Compound	Symmetry	Method	Result
Pb2FeH6	Fm-3m	PET-OMat-S (machine-learned potential)	V/N 11.4 Å³ per atom
Ag$_2$HfSO$_6$	Fm$\bar{3}$m	HLE17	orientationally averaged effective hole mass (harmonic average) 2.308 mₑ